At the DFT-r2SCAN level, HfNi4P4 (P4/mmm) shows a magnetization M of 0.00 Bohr magnetons per atom.